DFT results

monoclinic WAlO₄ [P2₁/c, #14] by PBEsol => mean distance from O to its 3 nearest neighbours 1.942 Å